First-principles data

With r²SCAN+rVV10, we obtain for the (0001) Bi3Th5 surface in P6_3/mcm (outermost layer half a plane of Th, subsurface Th3Bi3) a mean of the two principal surface stresses (tension positive) of 1.6 N/m.

With r²SCAN, we obtain for the (100) Sr4Ba5 surface in I4/mmm (outermost layer Sr, subsurface 2 Ba and BaSr2) a mean of the two principal surface stresses (tension positive) of 0.3 N/m.

Calculations on the (104) Al4CoMn3 surface in P4/mmm (outermost layer Al4CoMn3, subsurface Al4CoMn3) with r²SCAN yield a mean of the two principal surface stresses (tension positive) of 0.8 N/m.

With r²SCAN, we obtain for the (0001) InPd3Ca2 surface in R-3m (outermost layer half a plane of In, subsurface Ca) a mean of the two principal surface stresses (tension positive) of 2.1 N/m.

Calculations on the (10-14) Pt3Ba surface in R-3m (outermost layer Pt, subsurface BaPt) with r²SCAN yield a mean of the two principal surface stresses (tension positive) of 1.4 N/m.

Calculations on the (001) Ir5RhB4 surface in C2/m (outermost layer half a plane of Ir, subsurface Ir and B) with r²SCAN yield a mean of the two principal surface stresses (tension positive) of 3.0 N/m.

Calculations on the (100) PbC2O4·2H2O surface in Pnma (outermost layer 2 O, subsurface PbH2) with r²SCAN+rVV10 yield a mean of the two principal surface stresses (tension positive) of 0.1 N/m.

With r²SCAN, we obtain for the (10-11) Ag5Sr surface in P6/mmm (outermost layer half a plane of Ag, subsurface Ag and SrAg2) a mean of the two principal surface stresses (tension positive) of 0.6 N/m.

With r²SCAN, we obtain for the (10-11) surface of Pd3Te2 in R32 (ending in PdTe over Pd) a mean of the two principal surface stresses (tension positive) of 0.9 N/m.

Calculations on the (010) TaRhSr4O8 surface in Cmmm (outermost layer 2 O, subsurface 2 Sr) with r²SCAN yield a mean of the two principal surface stresses (tension positive) of 1.7 N/m.

With r²SCAN, we obtain for the (0001) AgLi2Ge surface in R-3m (outermost layer Li, subsurface Ag) a mean of the two principal surface stresses (tension positive) of 0.4 N/m.

With r²SCAN, we obtain for the (100) V4CaO10 surface in Aem2 (outermost layer half a plane of O, subsurface VO) a mean of the two principal surface stresses (tension positive) of 0.3 N/m.